{"formula": "NbWTe4", "case": "nanosheet", "xc": "r2SCAN", "remark": "doubtful: the cell and its end members may not have kept one structure", "mixing energy relative to isostructural WTe2 and NbTe2 sheets [meV per atom]": 7.655}